Calculated properties

Compound & Symmetry & Functional & Remark & net magnetic moment μ [μB/atom] \\
\hline
W4NiIr3 & Amm2 & DFT-r2SCAN & - & 0.00 \\
cubic Ru$_3$Pa & Pm$\bar{3}$m, no. 221 & DFT-r2SCAN & - & 0.00 \\
ZnAlSbSe & R3m & HSE06+D3 & - & 0.00 \\
monoclinic ZrGa$_5$ZnN$_7$ & P2$_1$, no. 4 & DFT-r2SCAN & - & 0.00 \\
tetragonal Bi$_{15}$ZrBa$_{40}$O$_{16}$ & I4/mmm, no. 139 & r2SCAN+rVV10 & the magnetic order is undecided & 0.00 \\
trigonal Ga$_8$Li$_{19}$C$_{48}$ & P$\bar{3}$m1, no. 164 & r2SCAN+rVV10 & - & 0.00 \\
Ba2CoO4 & P21/c & r2SCAN+U & - & 0.00 \\
corundum-type Nb$_2$Mg$_4$O$_9$ & - & DFT-r2SCAN & - & 0.00 \\
orthorhombic Sc$_2$SbSe & Pmmn, no. 59 & DFT-r2SCAN & - & 0.00 \\
orthorhombic TaAgF$_8$ & Pbcn, no. 60 & r2SCAN+rVV10 & - & 0.00 \\
orthorhombic BeNi$_2$B$_3$ & Cmcm, no. 63 & DFT-r2SCAN & - & 0.00 \\
triclinic TaMgLi$_3$O$_5$ & P$\bar{1}$, no. 2 & DFT-r2SCAN & - & 0.00 \\